According to rVV10, an atomically thin sheet of NiCO5 (P1, No. 1) (1L) (remark: doubtful: the run may have ended in a false, metastable or unconverged electronic or spin state) has a calculated energy gap of 0.7 eV. According to rev-vdW-DF2, tantalum on the hafnium site (Ta_Hf) (site 2 of 2) in HfAs (R3m, No. 160) (1 of 14 replaced) (remark: doubtful: it includes the strain energy of another functional's geometry) has a substitution energy of 1.6 eV. According to WC, a neutral nitrogen vacancy (V_N) (5-fold site) in Zr5N5O2 (C2/m, No. 12) (36-atom simulation cell) (remark: doubtful: the average over energy may be far from the value at the Fermi level itself, and can even change the other way) has a density of electronic states g(E) within roughly 0.4 eV on either side of the Fermi level of 0.150 states/eV per atom. At the B1WC level, Rb3KZn2SnPb (Pm, No. 6) shows a calculated energy gap of 0.8 eV. At the DFT (r2SCAN) level, iridium on the rhodium site (Ir_Rh) (site 3 of 3) in Y4Rh3Pd (P4/mmm, No. 123) (1 of 12 replaced) shows a substitution energy of -0.1 eV. According to DFT (r2SCAN), the ScPtGe (0 0 1) surface (Pnma, No. 62) (d_slab = 3.7 Å) has a workfunction of 3.2 eV. According to hybrid DFT (HSE06), CdHgSeTe (P1, No. 1) has a calculated largest gap near EF of 0.464 eV and a calculated energy gap between occupied and unoccupied states of 0.464 eV. According to SOGGA, a neutral lanthanum vacancy (V_La) in MgLa2Au3Ga4 (P-4m2, No. 115) (30-atom simulation cell) has a density of electronic states g(E) within roughly 0.4 eV on either side of the Fermi level of 0.533 states/eV per atom.